Computed values

HSE06 run on zinc-blende InP, P antisite on the In site next to a substitutional Si impurity at the In site (P_In–Si_In), charge +2, spin 1/2, about Cs symmetry, nucleus: Si with 4 P at 2.28 to 2.30 Å, part of the defect, 2.28 Å from the atom with the most spin (remark: the isotropic part lacks core polarization) finished: principal ²⁹Si hyperfine value (smallest in size) = -16.7 MHz, principal ²⁹Si hyperfine value (middle in size) = -19.2 MHz, principal ²⁹Si hyperfine value (largest in size) = -29.1 MHz
HSE06 run on HfSiO4 (I41/amd, no. 141), substitutional Cu impurity at the Hf site (Cu_Hf), charge -2, spin 1/2, about C2v symmetry, nucleus: Si with 4 O at 1.61 to 1.64 Å, 3.58 Å from the atom with the most spin, mean of 2 alike (remark: the isotropic part lacks core polarization) finished: principal ²⁹Si hyperfine value (smallest in size) = -5.33 MHz, principal ²⁹Si hyperfine value (middle in size) = -5.43 MHz, principal ²⁹Si hyperfine value (largest in size) = -8.19 MHz